Calculated properties

According to DFT-PBEsol, intermetallic Li₉Al₄ [#2] has a mean density of states in a window of roughly ±0.4 eV centred on EF of 0.258 states/eV per atom.
According to DFT-r2SCAN, a neutral interstitial O atom (Oᵢ) in elemental rhodium (supercell size: 27 atoms) has a mean density of states in a window of roughly ±0.4 eV centred on EF of 1.285 states/eV per atom.
At the r2SCAN+D3(BJ)-ATM level, a neutral interstitial Cu atom (Cuᵢ) in MoTaS₂Se₂ [#187] (supercell size: 24 atoms) shows a mean density of states in a window of roughly ±0.4 eV centred on EF of 0.223 states/eV per atom.
According to DFT-r2SCAN, Co-site Mn (MnCo) in yttrium cobalt boride YCo₂B₂ [#139] (1 of 10 replaced) has a mean density of states in a window of roughly ±0.4 eV centred on EF of 0.402 states/eV per atom.